First-principles data

Q: What does GGA-PBEsol give for V_Se^0 in ThGeSe (No. 139) (30-atom cell, μ_i = μ_i(pure element))?
A: The E_f is 4.07 eV.

Q: What does WC give for P_Al^0 (site 2 of 3) in Ga2Al3P4As (No. 8) (30-atom cell, μ_i = μ_i(pure element)) (remark: doubtful: it includes the strain energy of another functional's geometry)?
A: The E_f is 2.95 eV.

Task: estimate the optB88-vdW result for V_O^0 (site 1 of 6) in CdZn5O6 (No. 156) (36-atom cell, μ_i = μ_i(pure element)) (remark: doubtful: it includes the strain energy of another functional's geometry).
Answer: E_f 4.02 eV

Task: estimate the r2SCAN+D3(BJ)-ATM result for C_i^0 in Nb3CN2 (No. 38) (30-atom cell, μ_i = μ_i(pure element)) (remark: doubtful: it includes the strain energy of another functional's geometry).
Answer: E_f 2.79 eV

Task: estimate the PBE+D3(BJ) result for V_Se^0 (next to 2 Mo and 1 Nb) in Nb2WMoSe8 (No. 25) (24-atom cell, μ_i = μ_i(pure element)).
Answer: E_f 3.02 eV

Q: What does PET-OMat-S (machine-learned potential) give for V_Sb^0 (site 1 of 2) in Ga3SbAs2 (No. 156) (48-atom cell, μ_i = μ_i(pure element))?
A: The E_f is 2.21 eV.

Q: What does PBE+D3(BJ) give for V_W^0 (site 1 of 4) in ordered WS0.75Se1.25 (No. 156) (36-atom cell, μ_i = μ_i(pure element))?
A: The E_f is 4.86 eV.

Task: estimate the SevenNet-0 (machine-learned potential) result for Ti_Sr^0 in cubic SrTiO3 (35-atom cell, μ_i = μ_i(pure element)) (remark: doubtful: the cell's symmetry or starting geometry may have kept it from a lower structure).
Answer: E_f 4.52 eV

Q: What does GGA-PBE give for a neutral Y-on-In antisite in YSc2InN4 (P2/m) (32-atom cell, from the pure elements)?
A: The E_f is -4.03 eV.

Q: What does r²SCAN give for V_O^0 (next to 2 Ru and 1 W) in WRuO4 (No. 113) (24-atom cell, μ_i = μ_i(pure element)) (remark: doubtful: the cell isn't fully relaxed)?
A: The E_f is 4.28 eV.

Q: What does rVV10 give for V_O^0 (site 3 of 5) in K2TaNbO6 (No. 38) (30-atom cell, μ_i = μ_i(pure element)) (remark: doubtful: it includes the strain energy of another functional's geometry)?
A: The E_f is 6.03 eV.

Task: estimate the PET-OMAD-S (machine-learned potential) result for Ge_C^0 in Ge5Si2C (No. 156) (-0.5% biaxial strain in the (0001) plane of the ordered structure, 32-atom supercell, referenced to the pure elements).
Answer: E_f -1.88 eV

Task: estimate the r2SCAN+D3(BJ) result for V_Sn^0 (next to 4 Sn) in ordered Ge0.4Sn0.6 (No. 12) (30-site supercell, μ_Sn at the Sn-rich limit).
Answer: E_f 1.49 eV

Q: What does WC give for Mg_Au^0 in Mg2AuCu3 (No. 166) (biaxially strained by -0.75% in the (0001) plane ({111} in cubic notation), cell of 24 atoms, elemental reference states) (remark: doubtful: it includes the strain energy of another functional's geometry)?
A: The E_f is 0.96 eV.

Task: estimate the GGA-PBEsol result for V_O^0 (next to 2 Ti) in Ba3ZrTi2O9 (No. 164) (30-atom cell, μ_i = μ_i(pure element)).
Answer: E_f 5.52 eV

Task: estimate the LDA result for a neutral H interstitial in Hg2TeSe (P-4m2) (32-atom cell, from the pure elements) (remark: doubtful: it includes the strain energy of another functional's geometry).
Answer: E_f 0.29 eV

Task: estimate the GGA-PBE result for V_Ga^0 (site 1 of 4) in InGa4AlSb6 (No. 156) (36-atom cell, μ_i = μ_i(pure element)).
Answer: E_f 2.11 eV

Q: What does PBE+D3(BJ) give for a neutral Se vacancy (site 5 of 5) in Pt3TeSe5 (Cm) (27-atom cell, from the pure elements)?
A: The E_f is 2.37 eV.

Q: What does PET-OMAD-S (machine-learned potential) give for V_Si^0 (next to 4 Pt and 2 Ti) in Ti4Pt3NiSi8 (No. 6) (32-atom cell, μ_i = μ_i(pure element))?
A: The E_f is 1.64 eV.

Task: estimate the optB86b-vdW result for V_O^0 (site 8 of 8) in ordered Hf0.25Ti0.75O2 (No. 6) (24-atom cell, μ_i = μ_i(pure element)) (remark: doubtful: it includes the strain energy of another functional's geometry).
Answer: E_f 5.97 eV

Task: estimate the PBE+D3 result for V_Ga^0 (next to 4 P) in AlInGa2P3As (No. 6) (32-atom cell, μ_i = μ_i(pure element)) (remark: doubtful: it includes the strain energy of another functional's geometry).
Answer: E_f 4.08 eV

Task: estimate the GGA-PBEsol result for a neutral N vacancy (next to 6 In) in ScInN2 (R-3m) (32-atom cell, from the pure elements) (remark: doubtful).
Answer: E_f 1.57 eV

Q: What does r2SCAN+rVV10 give for a neutral Nb vacancy in NbWSe4 (Pmmn) (24-atom cell, from the pure elements) (remark: doubtful: it includes the strain energy of another functional's geometry)?
A: The E_f is 5.27 eV.

Task: estimate the LDA result for V_Se^0 (next to 4 Cd) in Mg3Cd5Se2Te6 (No. 160) (48-atom cell, μ_i = μ_i(pure element)).
Answer: E_f 2.71 eV